Ge(110) with a monolayer of H (one on each outermost Ge atom), etch step (*Ge)(*GeH)GeF2 + HF(g) → (*GeH)GeF3 + *GeH (HF breaking the Ge-Ge back bond; once the site has reacted with 1 HF), lateral cell size: 1.36 nm²
functional: r2SCAN+rVV10
remark: its k-points omit Γ, so the gap may be too wide
calculated thin-slab bandgap (before the etch step, surface states included): 2.05 eV
calculated band gap of the thin slab at the transition state, including surface states: 1.39 eV
calculated electronic gap of the thin slab model with surface-bound products, counting surface states: 2.06 eV

amorphous Ga-Zn-O with Ga:Zn = 2:1, Ga atom (neighbours O at 1.87, 1.91, 1.93, 1.93 and 2.07 Å; nearest metal Ga at 2.99 Å; 5.38 Å from the defect) at an O vacancy holding one H (charge 0; as H on metal; the missing O was bonded to 2 Ga and 1 Zn; nearest metals Zn at 1.7 Å, Ga at 1.8 Å, Ga at 2.2 Å, Zn at 3.8 Å and Zn at 3.8 Å)
functional: r²SCAN
remark: a learned potential made the glass; the structure isn't a minimum in HSE06; it may ionize in a larger cell; this form is never the stable one in HSE06
integrated s spin density within the atom's PAW sphere: 0.007 electrons
p spin population ρ_p inside the atom's PAW sphere: 0.003 electrons
on-site d spin population (PAW sphere): 0.001 electrons

Ta(NH₂)₂I₃ + NH₃ → Ta(NH₂)₃I₂ + HI protolysis transition state in the gas phase, on the singlet potential energy surface
functional: ωB97X-D3(BJ)
breaking Ta–I bond length: 4.24 Å
Mayer bond order of the breaking Ta–I bond: 0.07
breaking H–N bond length: 1.55 Å
Mayer bond order of the breaking H–N bond: 0.21
r(Ta–N) for the bond being formed: 2.08 Å
MBO of the forming Ta–N bond: 0.91

gas-phase dissociative ionization e⁻ + BCpMe2 → BMe2⁺ + Cp + 2 e⁻
functional: B2GP-PLYP-D3(BJ)//ωB97X-D3(BJ)
remark: not checked against measurements
thermochemical threshold E_th(0 K): 9.64 eV

CoCl2(10-14) with one added CoCl2 unit, reaction Co(NMe2)* + Cl* → CoCl(NMe2)(g) at the added Co atom (originally bonded to 4 Cl), 1.49 nm² cell
functional: rev-vdW-DF2//r2SCAN+rVV10
remark: not checked against measurements; its electronic state is in doubt
etch product desorption energy: 1.94 eV

CuCl2(001), ligand transfer Cl* + Sn(acac)2 → acac* + SnCl(acac), which hands acac to a top Cu atom (originally bonded to 4 Cl), 1.67 nm² cell
functional: r2SCAN+rVV10
remark: not checked against measurements; a lower magnetic state may exist; its electronic state is in doubt; the gas is oxidised by the surface as it binds
energy of adsorption before the reaction step (negative if bound): -1.72 eV

amorphous In-Ga-O with In:Ga = 1:2, O atom (of a hydroxyl; neighbours Ga at 1.87 Å (which has 4 O), Ga at 2.20 Å (5 O), Ga at 2.31 Å (5 O); H at 1.008 Å; 1.01 Å from the defect) at interstitial H (charge +1; as a hydroxyl; nearest metals Ga at 2.2 Å, Ga at 2.4 Å, Ga at 2.7 Å, Ga at 2.7 Å and Ga at 2.8 Å)
functional: LAK with a full core hole on r2SCAN geometries
remark: such values missed their lab check; a learned potential made the glass; includes a lasting rearrangement of the glass
O K-edge XAS onset shift vs. the same atom in the defect-free structure: 1.34 eV
change in oxygen K-edge X-ray absorption centroid energy from that of the same atom without the defect: 0.85 eV

rutile TiO2 (space group P42/mnm), Ga on Ti's site next to a vacancy of O, charge +2, spin 1/2, about C1 symmetry, nucleus: Ti with 6 O at 1.90 to 2.01 Å, 4.44 Å from the atom with the most spin
functional: r2SCAN on HSE06 geometries
C_Q(⁴⁷Ti): -14.8 MHz
spin density integrated over the atom's Voronoi cell: 0.000 electrons

hexagonal wurtzite Ga₀.₆₇Sc₀.₃₃N(0001) slab between the Si-terminated (111) surfaces of two CoSi₂ electrodes shorted together, 8 cation monolayers, zigzag cation ordering, C1 (fluorite) CoSi₂ electrodes strained to the film's in-plane lattice, abrupt single-domain
functional: PBEsol on r2SCAN+rVV10 geometries
remark: the same calculation in r2SCAN+rVV10 missed its lab check; includes any change in the interface's bonding
switching-induced shift of the electron injection barrier (P away from minus toward the electrode): -0.56 eV

amorphous indium gallium zinc oxide with an atomic ratio of In:Ga:Zn = 3:2:1, O atom (neighbours Ga at 1.85 Å (which has 4 O), Zn at 1.95 Å (4 O), In at 2.14 Å (6 O); 2.57 Å from the defect) at interstitial H (charge -1; as H on metal; nearest metals In at 1.8 Å, Ga at 2.0 Å, Zn at 2.0 Å, Ga at 2.8 Å and Ga at 3.1 Å)
functional: HSE06 on r2SCAN geometries
remark: such values missed their lab check; a learned potential made the glass; usually not the lowest form at this charge
¹⁷O C_Q: 5.16 MHz
EFG tensor asymmetry: 0.23

reactant complex of the gas-phase abstraction Ru(chd)(CO)3 + Br → Ru(cyclo[CH2CHCHCHCHCH])(CO)3 + HBr, doublet; chd: 1,3-cyclohexadiene
functional: r2SCAN-D4//ωB97X-D3(BJ) (ωB97X-V for some structures)
remark: not checked against measurements
enthalpy minus the summed enthalpies of the isolated reactants, all at 298 K: -105.8 kJ mol⁻¹

α-cristobalite SiO₂(101) slab bearing 4.9 single silanols (≡Si-OH) per square nanometer of surface, band of the torsion of OH bonded to Si (one mode per cell) at the reacting site before the step Hf-O-H* + HfCl4 → Hf-O-HfCl3* + HCl (earlier: HfCl4 binds at O-H and loses Cl as HCl, then H2O replaces the grafted group's Cl with OH, releasing HCl (three times)), slab model with a cell area of 1.6 nm²
functional: GGA-PBEsol
remark: not checked against measurements
IR intensity per cell from the dynamic dipole normal to the surface: 13 km/mol

AlN(0001) with a 3/4 ratio of F to top-layer Al, after replacement of 3.0 N per nm² with 3 F per N, in-plane supercell area: 1.00 nm2
functional: r2SCAN+rVV10
remark: a rebuilt layer, which a real surface needn't reach; the polar slab has an unscreened field
surface-modification-induced change in vacuum level relative to the electrostatic potential at the slab center: 0.45 eV

the reaction SiClOCH3* → SiOCH3* + Cl* on Si-terminated ZrSi2(021) (axes c < a < b)
functional: rev-vdW-DF2
remark: not checked against measurements
reaction energy for separately adsorbed reactants and products: -0.75 eV

vanadium aluminum carbide (space group #194), O in an interstitial position (Oᵢ), p(H₂O) = p(H₂) = 1 bar, assuming no compound formation
functional: r2SCAN+rVV10 on rescaled r2SCAN geometries
remark: not checked against measurements; beyond the dilute limit, so only a formal value
log₁₀ c_eq (dissolved O atoms per host atom, T = 100 °C): 12.6
log₁₀ c_eq (dissolved O atoms per host atom, T = 400 °C): 5.7
log₁₀ c_eq (dissolved O atoms per host atom, T = 800 °C): 2.7

IGZO, O primary knock-on atom (PKA), layered, Ga/Zn-ordered structure, axes b < a < c, bonded to 2 Ga and 2 Zn, 182-atom cell at 0 K, kicked about 3° off [010], 33° from pointing at a bonded neighbour, on a line that passes 0.2 Å from the O atom 3.3 Å ahead, one trajectory after a recoil of 17.2 eV
functional: HSE06 on r2SCAN geometries
remark: not checked against measurements
E_stored (relaxed defect configuration): 5.93 eV